DFT results

With r²SCAN, we obtain for CrCa2N3 (P-1, #2) a m_e* (35° from c*) of 1.0 mₑ, an electron effective mass at 24° from the a axis of 2.2 mₑ and an effective electron mass at 35° to the b* axis of 4.2 mₑ.

With r²SCAN+U+rVV10, we obtain for KFeCl4 (Pnna) a G-modulus of 6.5 GPa, a modulus of elasticity in tension of 16.9 GPa, a transverse contraction ratio of 0.30, a crystal density of 2.35 g/cc, a bulk modulus of 14.0 GPa and a universal anisotropy index A^U of 1.3.